MgWB4 in P6/mmm by r²SCAN -> imaginary part of the interband dielectric function at 3 eV 15, imaginary part of the interband dielectric function at 5 eV 9.5
lanthanum yttrium gallium carbide (La₂YGaC) in P4/mmm, no. 123 by r²SCAN -> imaginary part of the interband dielectric function at 0.5 eV 29, imaginary part of the interband dielectric function at 0.75 eV 23, imaginary part of the interband dielectric function at 1 eV 22, imaginary part of the interband dielectric function at 1.25 eV 25, imaginary part of the interband dielectric function at 1.5 eV 24, imaginary part of the interband dielectric function at 2 eV 17